Simulation summary

crystal, space group, case, theory, result
Cs2H2SiP4O14, "P-1, No. 2", "(001) surface, outermost layer O, subsurface Cs", r²SCAN, out-of-plane displacement of outer oxygen atoms (positive away from the slab centre) 0.03 Å
CoNiSi, "Pnma, No. 62", "(013) surface, outermost layer CoNiSi, subsurface CoNiSi", r²SCAN, out-of-plane displacement of outer nickel atoms (positive away from the slab centre) -0.02 Å; out-of-plane displacement of outer silicon atoms (positive away from the slab centre) 0.00 Å; out-of-plane displacement of outer cobalt atoms (positive away from the slab centre) -0.15 Å
Lu2MoO6, "I-42m, No. 121", "(103) surface, outermost layer O, subsurface O and Lu", r²SCAN, out-of-plane displacement of outer oxygen atoms (positive away from the slab centre) 0.06 Å
Ba2ZnSe3, Pnma, "(101) surface, ending in Ba over 2 Se and Se", r2SCAN+rVV10, out-of-plane displacement of outer barium atoms (positive away from the slab centre) -0.42 Å
Ca5Bi3O, "I4/mcm, No. 140", "(100) surface, outermost layer Ca2Bi, subsurface CaBiO", r2SCAN+rVV10, out-of-plane displacement of outer calcium atoms (positive away from the slab centre) -0.15 Å; out-of-plane displacement of outer bismuth atoms (positive away from the slab centre) 0.16 Å
ScFeB4, "Pbam, No. 55", "(100) surface, outermost layer B (out of ScFeB), subsurface B, ScFe (out of ScFeB) and B", r²SCAN, out-of-plane displacement of outer boron atoms (positive away from the slab centre) -0.30 Å
ThTe2I2, "C2/m, No. 12", "(11-2) surface, outermost layer TeI, subsurface Th", r2SCAN+rVV10, out-of-plane displacement of outer iodine atoms (positive away from the slab centre) -0.03 Å; out-of-plane displacement of outer tellurium atoms (positive away from the slab centre) -0.03 Å
Ca2SiO3(OH)2, Pbca, "(001) surface, ending in half a plane of O over H, O, Si, Ca, 2 O and H", r²SCAN, out-of-plane displacement of outer oxygen atoms (positive away from the slab centre) -1.45 Å